Simulation summary

MGGAC predicts that ZrTi5C6 in P4/mmm has a density of states within about 0.4 eV of the Fermi level of 0.127 states/eV per atom.
HSEsol gives a neutral S-on-Mo antisite defect (S_Mo) in Mo2TiWS8 in Imm2 (supercell of 24 atoms) a density of states within about 0.4 eV of the Fermi level of 0.229 states/eV per atom.
HSE06 gives a neutral Nb-on-Ag antisite defect (Nb_Ag) in AgCo3Nb2 in Ama2 (supercell of 36 atoms) a density of states within about 0.4 eV of the Fermi level of 0.574 states/eV per atom, a spin polarisation near the Fermi level of 6.98 %, a net spin moment of the cell of 34.04 μB and a largest spin moment on one atom of 2.045 μB.
PBEsol predicts that P substituting for Se (site 1 of 2) in Zn3Se2Te in P3m1 (1 in 8) has a substitution energy of 1.48 eV.
LDA gives Rh2MnZr in Fm-3m a density of states within about 0.4 eV of the Fermi level of 0.547 states/eV per atom, a spin polarisation near the Fermi level of -25.71 % and a largest spin moment on one atom of 3.763 μB.
r2SCAN+rVV10 predicts that Fe2Mg(10-10) in P6_3/mmc (4.1 Å slab) has a surface energy of 1.61 J/m2.
r2SCAN+rVV10 predicts that PbTe2(001) in Pa-3 (15.3 Å slab) has a calculated smallest direct gap of 0.818 eV.
r2SCAN+rVV10 predicts that a Cl dopant on a S site (Cl_S) (3-fold site) in Mn3LiS4F2 in P-3m1 (on 1 of 12 sublattice sites) (remark: doubtful: it includes the strain energy of another functional's geometry) has a substitution energy of -0.56 eV.
r2SCAN predicts that N substituting for S in MnNi3S4 in P-43m (1 in 16) has a substitution energy of 1.76 eV.
PBEsol gives Al2Y4La in R-3m a density of states within about 0.2 eV of the Fermi level of 0.861 states/eV per atom.
HSE06 gives CaMg3O12 in C2 a calculated band gap of 5.34 eV.
PET-OMat-S (machine-learned potential) gives Ga5Cu2Ba in C2/m a volume of 19.4 Å³/atom.
PET-OMAD-S (machine-learned potential) predicts that Zr4Ag3AuZn8 in Imm2 has a shear modulus (Hill average) of 44.94 GPa, a Young's modulus (Hill average) of 119.0 GPa, a highest zone-centre vibration of the computed cell of 217.2 cm⁻¹, an energy of mixing from ZrAuZn2 and ZrAgZn2 in the Cmcm structure of 0.484 meV/atom, a Poisson's ratio (Hill average) of 0.324 and a longitudinal speed of sound in a polycrystal of 4.409 km/s.
As measured, undoped Al2O3 (phase not stated) has a band gap of 8.8 eV. DD-r2SCANH gives a Ge dopant on an Al site (Ge_Al) in Rh2O3(II)-type Al2O3 (on 1 of 16 sublattice sites) a calculated widest gap near the Fermi level of 3.890 eV, a calculated gap between filled and empty levels of 3.267 eV, a net spin moment of the cell of 1 μB and a largest spin moment on one atom of 0.265 μB.
AM05 gives Sn4Ge3Si3 in Cm a density of states within about 0.4 eV of the Fermi level of 0.171 states/eV per atom.
r2SCAN+D3(BJ) predicts that In4Ag2Au3(11-20) in P3m1 (9.0 Å slab) (remark: doubtful) has a density of states within about 0.2 eV of the Fermi level of 0.418 states/eV per atom.
LDA predicts that a sheet of Pt4SSe4Te3 in Pm (1 layer) (remark: doubtful) has an ionization energy of 4.99 eV.
LDA predicts that a Mn dopant on a Ni site (Mn_Ni) (site 1 of 2) in Ni4BaO8 in R-3m (on 1 of 8 sublattice sites) (remark: doubtful: it includes the strain energy of another functional's geometry) has a substitution energy of -2.69 eV.
AM05 gives a Br dopant on a F site (Br_F) in RbH2OF in Pnma (on 1 of 8 sublattice sites) (remark: doubtful: it includes the strain energy of another functional's geometry) a substitution energy of 2.40 eV.
MACE-MPA-0 (machine-learned potential) gives a neutral missing Ir atom (v_Ir) (site 1 of 3) in Ir5Fe in Cmmm (48-atom host supercell, Ir-rich regime) a formation energy of 2.13 eV.
PET-OMat-S (machine-learned potential) gives AlFeMn(100) in P4/nmm (7.0 Å slab) a surface energy of 2.44 J/m2.
r2SCAN predicts that GdFeO3-type VYO3(001) (7.8 Å slab) has a density of states within about 0.2 eV of the Fermi level of 0.243 states/eV per atom, a spin polarisation near the Fermi level of 100 % and a largest spin moment on one atom of 1.644 μB.
PBEsol predicts that InGa2P2Sb in Cm has a formation energy of -0.22 eV/atom.
PBEsol predicts that a neutral missing Ga atom (v_Ga) in Al3Ga2PdMg3 in P31m (supercell of 27 atoms) has a density of states within about 0.4 eV of the Fermi level of 0.371 states/eV per atom.